DFT results

## NiCo<sub>6</sub>Ge (P-6m2)
r²SCAN results
N(E) within ~0.2 eV of E<sub>F</sub>: 0.793 states/eV per atom
spin polarisation in the vicinity of the Fermi level: -60.29 %
highest spin moment of any atom: 1.823 Bohr magnetons

## TaCrGe (P-62m)
LDA results
N(E) within ~0.2 eV of E<sub>F</sub>: 0.563 states/eV per atom